DFT results

Calculations on (2,4-dimethylpentadienyl)(ethylcyclopentadienyl)ruthenium adsorbed on Cu2O(100) with 5.6 bridging OH per nm² (a model of copper's native oxide) (1.43 nm² cell) with r2SCAN+rVV10 (remark: crowded by its periodic images) yield a minimum H(molecule)–Cu(surface) distance of 2.35 Å and a q_Bader of the adsorbed molecule of 0.01 e. With r2SCAN with a full core hole, we obtain for an O atom (of a hydroxyl; neighbours In at 2.23 Å (which has 6 O), In at 2.32 Å (6 O), In at 2.33 Å (6 O); H at 0.970 Å; 0.97 Å from the defect) at interstitial H (charge +1; as a hydroxyl; nearest metals In at 2.5 Å, In at 2.6 Å, In at 2.7 Å, In at 2.8 Å and In at 3.0 Å) in amorphous In2O3 (1 eV broadening, energy scale calibrated to ZnO's measured peak) (remark: such values missed their lab check; a learned potential made the glass) an O K-edge absorption threshold (taken at a cross-section of 0.25 Mb) of 533.37 eV, a spectral centroid Ec of the oxygen K-edge absorption in the range 528 to 548 eV of 538.92 eV, an oxygen K-edge absorption peak energy (1st of 3 peaks) of 535.4 eV, an energy of the 2nd of 3 peaks in the O K-edge XANES of 540.3 eV and an energy of the 3rd of 3 absorption maxima at the oxygen K edge of 544.9 eV. With rev-vdW-DF2, we obtain for Al(N(CH3)3) adsorbed on Al-terminated γ-TiAl(110) an adsorbate net charge from Bader charge analysis of -0.18 e, a ΔΦ_ads at an area of 1.37 nm² per adsorbate of -1.37 eV and a top harmonic vibrational frequency of the adsorbed species of 3035 1/cm. With r2SCAN+SOC, we obtain for BaMgGe [No. 129] (r2SCAN structure) (remark: its Fermi surface is small, so slight doping could change this greatly) an areal ballistic conductance for transport normal to the (001) plane of 0.0304 ×10¹⁵ S/m², an areal ballistic conductance for transport normal to the (100) plane of 0.0490 ×10¹⁵ S/m², an areal ballistic conductance for transport normal to the (110) plane of 0.0474 ×10¹⁵ S/m², an areal ballistic conductance for transport normal to the (101) plane of 0.0447 ×10¹⁵ S/m² and an areal ballistic conductance for transport normal to the (111) plane of 0.0459 ×10¹⁵ S/m². Calculations on a surface Cu atom (bonded to 9 Cu, and to Br of the adsorbate; level with the adsorbate-free surface's top heavy atom; one of 10 alike) beside reacted GeBr4 (split into Br2Ge (on Cu) and 2 × Br (on Cu)) on pristine Cu(111) (coverage 1.14 per nm²) with RPBE ΔSCF on r2SCAN+rVV10 geometries (remark: its lab check passed, but had no case like this; other products may be lower) yield a Cu 2p3/2 core-level binding energy (CLBE, Fermi-level reference, aligned to one measured peak) of 932.63 eV and a binding energy offset of the copper 2p3/2 photoemission peak from the substrate's own peak of -0.18 eV. With r²SCAN, we obtain for an O atom (bonded to 1 Ga and 2 Zn; 3.44 Å from the defect) at an O vacancy (charge 0; the missing O was bonded to 1 Ga and 2 Zn; nearest metals Zn at 1.8 Å, Zn at 2.4 Å, Ga at 3.5 Å, Zn at 3.6 Å and Zn at 3.6 Å) in amorphous-phase InGaZnO4 (remark: such values missed their lab check; a learned potential made the glass; it may ionize in a larger cell; includes a lasting rearrangement of the glass) a C_Q (e²qQ/h) of ¹⁷O of 2.90 MHz and an asymmetry parameter of the nuclear quadrupole interaction of 0.77. Calculations on the reaction O-H* + O-Hf(NEtMe)3* → (O)2Hf(NEtMe)2* + HNEtMe (later ligand exchange; following O-H* + Hf(NEtMe)4 → O-Hf(NEtMe)3* + HNEtMe; the grafted Hf is bonded to one O and two OH of the surface) on hydroxylated α-Al2O3 substrate, (0001) face, bridging OH site density 15.3 nm⁻² (1.37 nm² cell) with ωB97M-V//r2SCAN+rVV10 (remark: r2SCAN+rVV10 missed its lab check on barriers) yield an activation barrier of 0.09 eV, a reverse barrier height with respect to the products in their adsorbed state of 0.31 eV and an overall reaction barrier, maximum energy rise from any state to a subsequent state, including product desorption of 1.08 eV. With HSE, we obtain for Te on O's site in monoclinic HfO2 [P21/c] (in its lowest form at each charge) (remark: not checked against measurements) a formation energy relative to the unstrained crystal at -1.5% hydrostatic volume strain, defect charge 0 of 253 meV, a formation energy relative to the unstrained crystal at +1.5% hydrostatic volume strain, defect charge 0 of -277 meV, a change in defect formation energy at -2% biaxial strain in the (001) plane for charge state 0 of 993 meV, a change in defect formation energy at +2% biaxial strain in the (001) plane for charge state 0 of -953 meV, a strain-induced shift in formation energy for charge state q = 0, uniaxial stress along [100], ε = -1% of 76 meV and a strain-induced shift in formation energy for charge state q = 0, uniaxial stress along [100], ε = +1% of -93 meV. Calculations on the gas-phase ligand exchange Nb(CH3)3Cl2 + Si2H6 → NbH(CH3)2Cl2 + CH3SiH2SiH3 with transition-state theory with Eckart tunneling on ωB97M-V//ωB97X-D3(BJ) (remark: not checked against measurements) yield a log10(k∞/cm³ molecule⁻¹ s⁻¹) at 100 °C of -31.9, a log10(k∞/cm³ molecule⁻¹ s⁻¹) at 200 °C of -28.4, a log10(k∞/cm³ molecule⁻¹ s⁻¹) at 300 °C of -26.2 and a log10(k∞/cm³ molecule⁻¹ s⁻¹) at 400 °C of -24.5. Calculations on a vacancy of Hf in HfZrO4 [Pc] (polar orthorhombic phase, Hf and Zr in alternate (001) planes, charge -4, atom: O with 1 Zr at 1.96 Å and 1 Hf at 1.99 Å, 2.2 Å from the defect) with r2SCAN ΔSCF (remark: such values missed their lab check) yield an O 1s binding energy shift with respect to the corresponding site in the pristine bulk of -1.39 eV, an O 1s core-level binding energy shift relative to the average over O sites in the perfect crystal of -1.61 eV, an O 1s BE shift due to initial-state effects, relative to the same lattice site in the pristine bulk of -1.23 eV and a ΔEB(O 1s) due to final-state effects (vs. the same site in the pristine host) of -0.16 eV. With r2SCAN+rVV10, we obtain for a top Mg atom (originally bonded to 5 O) carrying 2 Cl and 1 PMe3 (the surface has 2 H on its O atoms) on adsorbate-free MgO(100) (1.41 nm² cell) (remark: a state may be metastable) a Bader charge q of the magnesium atom of 1.74 e, a total net charge on the ligands (Bader) of -1.70 e, a Δz(Mg), outward positive of 1.13 Å, a shortest magnesium–surface bond length of 2.00 Å and a number of surface bonds retained by the Mg atom of 2. Calculations on the aqueous oxidation of the Ge-Ge bond of GeH3-GeH3 (a cluster model of germanium) by H2O2 (3 further explicit waters, etchant at 1 mol/L, one-step oxidation) with ωB97M-V/C-PCM//B3LYP-D4 (remark: this method missed its lab check; probably too high, as this functional overestimates saddles with a long O-O bond) yield a Gibbs energy of the transition state relative to the separated reactants (2 Ge-O bonds form, Ge-Ge breaks, O-O breaks and 4 H transfers, 25 °C) of 182.9 kJ/mol. With LAK + Landauer transport, we obtain for the asymmetric 12.7° tilt grain boundary about [110], (-6 6 7)/(-7 7 5) in bcc Mo (remark: the same calculation in r2SCAN missed its lab check) an areal resistance of 0.538 fΩ m², an average probability that an electron coming from the (-6 6 7) grain is reflected of 38.1 %, an average probability that an electron coming from the (-7 7 5) grain is reflected of 38.7 % and a Landauer G/A of 0.7138 ×10¹⁵ S/m². Calculations on an O vacancy near the interface of amorphous HfO2 on amorphous In2O3 (6.5 Å into the amorphous In2O3 from interface 1, total charge +2, reaction: H in the O vacancy + H on a nearby anion → the vacancy + H2) with HSE (remark: one path at one site in one model; may include a change elsewhere in the stack; the reactants have a lower arrangement; not checked against measurements) yield a barrier for the forward reaction of 1.00 eV. With RPBE//r2SCAN+rVV10, we obtain for the reaction MoO2Cl* → MoO2* + Cl* (further dissociation; following MoO2Cl2 → MoO2Cl* + Cl*; the grafted Mo is bonded to three Ru of the surface) on Ru(0001) clean surface (1.01 nm² cell) (remark: not checked against measurements) an E_rxn of 0.68 eV and a ΔEr to the product at the lowest-energy site found of 0.32 eV. With optB88-vdW//rev-vdW-DF2, we obtain for CH3-covered N/Ti-terminated TiN(100) (1.07 nm² cell) (remark: not checked against measurements) a coverage-averaged adsorption energy at 0.9/nm², per adsorbate, negative when stable of -1.88 eV, a coverage-averaged adsorption energy at 2.8/nm², per adsorbate, negative when stable of -1.87 eV, a coverage-averaged adsorption energy at 5.6/nm², per adsorbate, negative when stable of -1.83 eV, a coverage-averaged adsorption energy at 6.5/nm², per adsorbate, negative when stable of -1.78 eV, a coverage-averaged adsorption energy at 7.5/nm², per adsorbate, negative when stable of -1.72 eV and a coverage-averaged adsorption energy at 8.4/nm², per adsorbate, negative when stable of -1.63 eV. Calculations on a metal–ferroelectric–metal stack (Pca2_1 HfO2 (001) film, TaN (001) electrodes, short-circuited) (8 cation planes thick, rock-salt TaN strained to fit the film, abrupt single-domain model, polarization counted from cubic fluorite) with RPBE on r2SCAN+rVV10 geometries (remark: the same calculation in HSE06 missed its lab check; the electrode is strained by up to 6.4%; an electrode reconstructed) yield an electron SBH at the interface on the tail side of the polarization vector of 1.68 eV, an EC − EF at the interface that the polarisation points towards of 0.98 eV, a hole barrier Φh at the interface with negative bound polarization charge of 2.85 eV and a hole Schottky barrier height with polarization pointing toward the interface of 3.55 eV. Calculations on the gas-phase dissociative electron attachment e⁻ + CHFBr2 → CHFBr⁻ + Br with B2GP-PLYP-D3(BJ)//ωB97X-D3(BJ) (remark: not checked against measurements) yield a thermodynamic threshold (T = 0 K) of 1.41 eV. With CCSD(T)//ωB97X-D3(BJ), we obtain for the vapor-phase ligand metathesis of SiHCl3 with SiH2I2 giving SiCl3I and SiH3I (remark: not checked against measurements) a heat of reaction ΔH at 298 K of 9.5 kJ/mol. With PBEsol on r2SCAN+rVV10 geometries, we obtain for a freestanding rutile-type TiO2 (P42/mnm) nanosheet with (110) faces and a thickness of 4 cation layers (2×1 cell, with 2 × (O replaced by NH) on each face per 38 Å² cell) (remark: not checked against measurements; these methods wrongly put other TiO2 phases below rutile) an energy relative to the bulk rutile (P42/mnm) phase and free NH3 and H2O at 0 K of 398.0 meV per cation. Calculations on the Σ7 (321) twin boundary in B20 CoSi with LDA + Landauer transport (remark: the same calculation in r2SCAN missed its lab check on pure metals' clean boundaries; sensitive to the cell, as the crystal has few channels; its magnetic state is unsure) yield an areal resistance of 29.0 fΩ m², a mean reflection coefficient for electrons of 69.6 % and a Landauer G/A of 0.02401 ×10¹⁵ S/m². Calculations on aqueous-phase HF2⁻ attack cleaving the Hf–N linkage of the Hf(OH)3-NH2 cluster representing an oxidized hafnium nitride surface (3 further explicit waters, etchant at 1 mol/L, a path on which the metal first binds the new group) with LC-ωPBE-D3(BJ)/SMD//B3LYP-D4 (remark: this method missed its lab check; includes the metal's uptake of water; the metal may hold too few waters) yield a Gibbs energy ΔG of the post-reactive complex relative to the reactants at infinite separation (25 °C) of -180.4 kJ/mol. Calculations on the etch step (*N)SiF3 + *Si-F → *N-*Si + SiF4(g), where the two that stay were already bonded before the step (SiF4 leaving, with a neighbour's F; once the site has reacted with 2 HF) on β-Si3N4(0001) with 6.0 F and 6.0 NH per nm² (1.50 nm² cell) with r2SCAN+rVV10 (remark: this method missed its lab check on barriers; a higher saddle may lie on the way; the saddle covers only part of the step) yield an activation barrier of 2.74 eV and an overall activation energy with desorption included, taken as the largest climb from any state to a later one of 3.19 eV. With rev-vdW-DF2, we obtain for boron atom replacing selenium in a free-standing InSe monolayer a stable defect charge q (EF = midgap) of 0.00 e. Calculations on the vapor-phase ligand metathesis of HfI4 with SiH2Cl2 giving HfClI3 and SiH2ClI with PBE0-D3(BJ)//ωB97X-D3(BJ) (remark: not checked against measurements) yield an activation enthalpy ΔH‡ at 298 K for the singlet pathway from isolated reactants of 68.4 kJ/mol. With r²SCAN, we obtain for Mo_{i} in c-boron nitride a r_min(Mo–N), charge state q = +3 of 1.83 Å, a r_min(Mo–N), charge state q = +2 of 1.86 Å, a r_min(Mo–B), charge state q = +1 of 1.88 Å, a r_min(Mo–B), charge state q = 0 of 1.88 Å and a r_min(Mo–B), charge state q = -2 of 1.88 Å. With r2SCAN + Boltzmann transport with a constant relaxation time, we obtain for Li4Ba3Bi4 [No. 71] (r2SCAN structure, axes a < b < c) (remark: this method missed its lab check on Hall coefficients for a constant mean free path; without dispersion, so weakly bound layers or chains may lie too far apart; so anisotropic that a polycrystal's value can lie far from the mean) an ordinary Hall coefficient R0 at 295 K in a weak field parallel to a (negative for electron-like carriers) of 31.4 ×10⁻¹⁰ m³/C, a weak-field ordinary Hall coefficient at 295 K with the magnetic field along the b axis of 184 ×10⁻¹⁰ m³/C, an ordinary weak-field Hall coefficient at 295 K with the field along the c axis (negative for electron-like carriers) of 17.2 ×10⁻¹⁰ m³/C and an ordinary RH at 295 K (low-field limit, directional average, negative if electron-like) of 77.6 ×10⁻¹⁰ m³/C. Calculations on an O atom (neighbours Ga at 1.95 Å (which has 5 O), Ga at 1.99 Å (5 O), Ga at 2.01 Å (5 O), Ga at 2.08 Å (6 O)) in amorphous InGaZnO_x (In/Ga/Zn molar ratio 1/4/1) (defect-free, quenched sample 2) with r²SCAN (remark: not checked against measurements; a learned potential made the glass) yield an initial-state O 1s binding energy relative to the average for oxygen in the defect-free film of 0.41 eV. Calculations on the reaction PtO(OH)2(g) → Pt(OH)2(g) + O(g) with r2SCAN-D4//ωB97X-D3(BJ) (remark: not checked against measurements; a ground state's spin is unsure) yield a BDE at 0 K of 3.48 eV. Calculations on the Langmuir–Hinshelwood step AlI(a) + H(a) → Al(a) + HI(a) on the Al-terminated (110) face of Al3Ta with optB88-vdW//rev-vdW-DF2 (remark: this method puts whole depositions too far uphill; the surface itself rearranges) yield a reaction energy at infinite separation of the adsorbed species of 1.12 eV. Calculations on C_{Si} in ordered Ge0.25Si0.75 [No. 115] (an ordered alloy, on the 1c site with 4 Si neighbours at a mean 2.36 Å) with DD-RSH-CAM (remark: this method missed its lab check) yield an only stable charge state q of 0.00 e. Calculations on Mn on the Si site at the (110) twin boundary in MnP-type NiSi (substituting for Si 1.9 Å from the boundary plane, one solute atom per 0.68 nm²) with r²SCAN (remark: not checked against measurements) yield a solute binding energy relative to a substitutional site in bulk NiSi, negative if bound of -0.15 eV.